Simulation summary

When F6 Hf1 In2 (P-3m1) is calculated with HSE06+D3, the calculated least direct gap is 2.87 eV, the density is 4.57 g/cm³ and the energy above competing phases is 63 meV/atom.
When Au1 Ca2 F8 La1 (I4/mmm) is calculated with HSE06, the calculated least direct gap is 3.91 eV.